HSE06 hybrid DFT gives NaSr2LaTi4O12 [P-42m] an energy of formation of -3.2 eV/atom.

r2SCAN meta-GGA gives the (001) surface of Sc3AlSi2 [Immm] a work function of 2.9 eV.

r2SCAN meta-GGA gives cubic MgHf$_{3}$N$_{4}$ [Pm-3m, No. 221] a least plasma energy over polarisations of 6.70 eV, a ratio of the second-greatest to the greatest of the three principal plasma energies of 1, a share of sunlight that a flat surface absorbs of 31 %, a transmittance of daylight through a film 10 nm thick of 69 %, a plasmonic quality −ε1/ε2 at 633 nm of 0.93 and a reflectance at 633 nm of 52 %.

r2SCAN, harmonic predicts that rhombohedral Zn$_{2}$InSbO$_{6}$ [R3, No. 146] has a top of the phonon spectrum by r2SCAN of 708 cm⁻¹, a lowest phonon among the waves that double the cell (negative if imaginary) by r2SCAN of 82 cm⁻¹, a ratio of the lowest phonon gap's upper edge to its lower (1 if there is no gap) by r2SCAN of 1.02, a root-mean-square displacement of In along one axis at 0 K by r2SCAN of 0.0323 Å, a mean frequency of In's vibrations by r2SCAN of 175 cm⁻¹ and a mean force constant of In by r2SCAN of 266 N/m.

HSE06 hybrid DFT gives scheelite-type barium tungstate a lattice thermal conductivity in HSE06 at 300 K in the best direction of 2.21 W/(m K).

Boltzmann equation in r2SCAN predicts that rhombohedral lanthanum tungsten nitride [R3c, No. 161] has a share of the lattice thermal conductivity that is tunnelling between modes at 300 K by the Boltzmann equation in r2SCAN of 6.53 %, a ratio of the best direction's lattice thermal conductivity to the worst's at 300 K by the Boltzmann equation in r2SCAN of 1.13, a lattice thermal conductivity in its worst direction at 300 K by the Boltzmann equation in r2SCAN of 6.93 W/(m K), a mean width of the phonons, as a share of their frequency, at 300 K by the Boltzmann equation in r2SCAN of 1.85 % and a mean lattice thermal conductivity in r2SCAN at 300 K of 7.53 W/(m K).

HSE06 hybrid DFT gives Sr3Ga4O9 [P-1] a volume of 15 Å³/atom.

phonons alone in r2SCAN, at 300 K predicts that tetragonal Sc$_{4}$GaS$_{3}$ [I4/mmm, No. 139] has a mean free path of electrons at 300 K in r2SCAN, with any correction for spin-orbit coupling of 11.4 nm and a phonon-limited resistivity at 300 K in r2SCAN, with any correction for spin-orbit coupling of 23.79 μΩ cm.

r2SCAN meta-GGA gives tetragonal lutetium pyrosilicate [P4$_{3}$2$_{1}$2, No. 96] a free path beyond which half of the heat is carried at 600 K by the Boltzmann equation in r2SCAN of 26.9 nm, a mean lattice thermal conductivity with one isotope of each element at 600 K by the Boltzmann equation in r2SCAN of 3.41 W/(m K) and a share of the heat-carrying phonons' scattering that is by four-phonon collisions at 600 K by the Boltzmann equation in r2SCAN of 8.0 %.

Measurements on SnS2 (CdI2 type, P-3m1) find a smallest direct gap of 2.88 eV (single crystal, forbidden direct transitions, optical absorption). HSE06 hybrid DFT gives tetragonal tin(IV) sulfide [I-42d, No. 122] a calculated least direct gap of 2.97 eV.

r2SCAN+rVV10 gives 3R beta-copper thiocyanate an energy of formation of 0.1 eV/atom.

r2SCAN meta-GGA gives Pd2HfIn [Fm-3m] a net moment of 0.0 μB/atom.